Task: estimate the DFT-HSE06 result for Rb<sub>3</sub>AgMg<sub>2</sub>Cl<sub>9</sub> (space group P-3m1).
Answer: largest sphere-integrated Ag moment magnitude 0.42 μB

Task: estimate the DFT-HSE06 result for Sr<sub>2</sub>NiOsO<sub>6</sub> (space group R-3).
Answer: largest sphere-integrated Ni moment magnitude 1.77 μB, largest sphere-integrated Os moment magnitude 1.09 μB and largest sphere-integrated O moment magnitude 0.14 μB